| Crystal | System | Theory | Zn–C distance (bond formed in the reaction) [Å] | Zn-C Mayer bond order (bond formed by the reaction) |
|---|---|---|---|---|
| post-reaction complex for the gas-phase ligand metathesis Al(C2H5)2(CH3) + Zn(C2H5)2 → Al(C2H5)3 + Zn(C2H5)(CH3) | total electron spin 0 | ωB97X-D3(BJ) | 2.12 | 0.62 |